Simulation summary

When α-Ta is calculated with GGA-PBEsol, the density of states within about 0.4 eV of the Fermi level is 1.327 states/eV per atom.

When a Ba$_{\mathrm{La}}$ center (14-fold site) in rhombohedral La$_{3}$Ir$_{2}$ (space group R$\bar{3}$, No. 148) (1 in 18) is calculated with GGA-PBEsol, the density of states within about 0.4 eV of the Fermi level is 0.764 states/eV per atom.

When Cl substituting for S in TlCuS (space group P4/nmm) (1 in 8) is calculated with SG4, the theoretical gap between filled and empty levels is 0.000 eV.

We ran MACE-MPA-0 (machine-learned potential) on tetragonal AgGa$_{2}$AsSe$_{2}$ (space group I$\bar{4}$m2, No. 119) and found that its elastic constant C44 is 21.22 GPa, its Poisson's ratio (Hill average) is 0.346, its longitudinal speed of sound in a polycrystal is 3.773 km/s, its transverse speed of sound in a polycrystal is 1.832 km/s and its elastic Debye temperature is 208.9 K.

When Si substituting for Ga (next to 1 As and 3 Sb) in Ga2AsSb (space group Pmn21) (1 in 16) is calculated with HSE06 hybrid DFT, the theoretical widest gap near the Fermi level is 0.600 eV and the theoretical gap between filled and empty levels is 0.000 eV. Experimentally, undoped GaAs0.5Sb0.5 (alloy, F-43m) has a band gap of 0.81 eV.

When a Vac$_{\mathrm{Sc}}^{0}$ center (next to 3 Ag, 5 Ir and 6 Sc) in rhombohedral Sc$_{4}$Ir$_{3}$Ag (space group R$\bar{3}$m, No. 166) (32-atom cell, from the pure elements) is calculated with HSE06 hybrid DFT (remark: doubtful: it includes the strain energy of another functional's geometry), the formation energy is 3.56 eV.

We ran HISS on monoclinic SrAgVTe$_{3}$(001) surface (space group P2$_{1}$/m, No. 11) (9.4 Å film) (remark: doubtful) and found that its electron affinity is 4.49 eV.

We ran GGA-PBEsol on tetragonal CaTaIr(100) surface (space group P4/nmm, No. 129) (8.9 Å film) and found that its theoretical band gap is 0.00 eV.